free-standing (011)-oriented film of polar orthorhombic HfO2 (Pmn21, 5 cation layers thick), planes indexed in a 3.4 Å × 5.1 Å × 3.8 Å cell, no surface passivation, +/− faces refer to the polarization as cleaved | r²SCAN+rVV10 (remark: not checked against measurements; the film left that phase as it relaxed, and what it became depends on the search) | mean d(M–O_2c) at the P⁺ surface 1.98 Å | mean Bader charge of 2-coordinate oxygen at the positively polarised face -1.22 e | mean d(M–O_3c) at the P⁺ surface 2.13 Å | mean Bader charge of 3-coordinate oxygen at the positively polarised face -1.33 e | mean d(M–O_4c) at the P⁺ surface 2.19 Å | mean Bader charge of 4-coordinate oxygen at the positively polarised face -1.35 e
free-standing (111) slab of nonpolar orthorhombic (Pbcn) ZrO2 with 5 cation layers, pristine surface, indexed using lattice parameters 5.0, 5.6 and 5.2 Å | r²SCAN+rVV10 (remark: not checked against measurements; the Pbcn crystal isn't quite a minimum; it may have no barrier to the lower form; only metastable) | average metal–oxygen bond distance for surface O bonded to 2 cations 2.00 Å | mean net Bader charge of surface O coordinated to 2 metal atoms -1.27 e | average metal–oxygen bond distance for surface O bonded to 3 cations 2.14 Å | mean net Bader charge of surface O coordinated to 3 metal atoms -1.36 e